Computed values

Crystal & Space group & Functional & Result \\
\hline
Ba2 F1 P1 & P3m1 & r2SCAN+rVV10 shifted to the HSE06 gap & calculated onset above band gap 0.13 eV; onset of direct absorption at 10 per μm 2.32 eV; direct absorption at 589 nm 3.4 per μm; efficiency of an ideal solar cell 0.5 μm thick by direct absorption 21.9 % \\
Au11 Cu1 La1 & C2/m & r²SCAN & states at the Fermi level 0.29 per eV per atom \\
Zr3Co7Ni2 & R-3m & r²SCAN & nearest neighbours (Co–Co) 2.37 Å; nearest neighbours (Co–Ni) 2.43 Å; nearest neighbours (Zr–Co) 2.73 Å; nearest neighbours (Zr–Ni) 2.73 Å \\
Au1 Sc1 Zn1 & P-62m & r²SCAN & interband ε2 (0.5 eV) 53; interband ε2 (0.75 eV) 46; interband ε2 (1 eV) 28; interband ε2 (1.25 eV) 23; interband ε2 (1.5 eV) 22; interband ε2 (2 eV) 25 \\